Formula & Space group & Method & Remark & Mixing energy relative to Ni$_{2}$GeSi and Pd$_{2}$GeSi in the Pmc21 structure [meV atom⁻¹] \\
\hline
monoclinic PdNiGeSi & Pm & LDA (VWN) & doubtful: it includes the strain energy of another functional's geometry & 46.41 \\